Q: What does DFT-PBE give for LaBiAl2O6 [P4/mmm] (same cell size and shape as LaYAl2O6)?
A: The CBM effective mass is 0.42 m0.

Q: What does revTPSS give for MgSn3O4 [Pm]?
A: The CBM effective mass is 0.94 m0.